rhombohedral BiAlCd2O6 in R3, No. 146 by SevenNet-0 (machine-learned potential) → minimum optical phonon frequency ω_min at the Γ point (imaginary modes negative) 61.34 cm⁻¹
Hf3P4 in C2/m by PET-MAD-S 1.6 (machine-learned potential) → minimum optical phonon frequency ω_min at the Γ point (imaginary modes negative) 93.61 cm⁻¹
TiFe2Sn in P4/mmm by rVV10 → minimum optical phonon frequency ω_min at the Γ point (imaginary modes negative) 147.1 cm⁻¹
Fe3Ir4Si in I4/mmm by DFT-PBEsol (remark: not the ground state) → minimum optical phonon frequency ω_min at the Γ point (imaginary modes negative) 74.96 cm⁻¹